formula & space group & functional & E$_f$ [eV/atom] \\
\hline
Ga$_4$Mn$_3$PdY$_2$ & P$\bar{4}$m2, No. 115 & PBEsol & -0.31 \\
LaYZn2Ga2 & P-3m1 & PBEsol & -0.59 \\